Computed values

Formula	Symmetry	Theory	K0 [GPa]
BaTeWO6	P3	PET-OMat-S (machine-learned potential)	51
LaScCu2O4	P-3m1	GAM	102
NiMgAs	F-43m	DFT (PBEsol)	102
In6GaSb7	R3	r2SCAN meta-GGA	44